Calculated properties

According to r2SCAN, Ba<sub>3</sub>Pt<sub>2</sub>ZrO<sub>9</sub> (P6<sub>3</sub>/mmc) has a rms displacement at 298 K (Ba, c) of 0.105 Å, a rms displacement at 298 K (Ba, perpendicular to c) of 0.085 Å, a rms displacement at 298 K (Pt, c) of 0.055 Å, a rms displacement at 298 K (Pt, perpendicular to c) of 0.058 Å, a rms displacement at 298 K (Zr, c) of 0.060 Å and a rms displacement at 298 K (Zr, perpendicular to c) of 0.062 Å.